Computed values

According to r²SCAN, MgTlSbBr6 (P-31c, no. 163) has a formation energy per atom of -1.21 eV per atom.
At the LDA level, SnAgNi2 (Ama2, no. 40) (external pressure of 4 GPa) shows a density of electronic states g(E) within roughly 0.2 eV on either side of the Fermi level of 0.636 states/eV per atom.